BaCoF6 (R-3m); DFT-PBEsol (remark: doubtful); incompressibility 57 GPa
iron thioindate (I-42m); PET-OMat-S (machine-learned potential); incompressibility 31 GPa
Ta14MoW (Cmmm); SevenNet-l3i5 (machine-learned potential); incompressibility 203 GPa
Sn3GeCSi7 (Cm); PET-OMat-S (machine-learned potential); incompressibility 72 GPa
In2SnSe3 (P21/m); DFT-PBEsol; incompressibility 23 GPa
Sc5SiS5 (C2/m); DFT-PBEsol; incompressibility 84 GPa
Mg3La3AuIn2 (P-62m); PET-OMat-S (machine-learned potential); incompressibility 48 GPa
Ca2La2Pd2CuAg (Cm); PET-OMat-S (machine-learned potential); incompressibility 48 GPa
Cu4In4Se5S3 (Imm2); PET-MAD-S 1.6 (machine-learned potential); incompressibility 62 GPa
NaLiB12C2 (Pm); DFT-r2SCAN; incompressibility 199 GPa
NbCo3 (Pmmn); MACE-MPA-0 (machine-learned potential); incompressibility 219 GPa
TaRhNi4 (F-43m); DFT-HSE06; incompressibility 257 GPa